Q: What does LDA give for Fe2CoPt (Amm2, no. 38)?
A: The magnetic moment is 1.8 μB/atom.

Q: What does r2SCAN+D3(BJ) give for Hf2TiS6 (C2/m, no. 12) (biaxially strained by -1% in the (001) plane)?
A: The hole mass (harmonic mean over directions) is 0.325 m_e, the energy relative to the unstrained cell is 2.691 meV/atom and the mean in-plane stress, positive in tension is -1.898 GPa.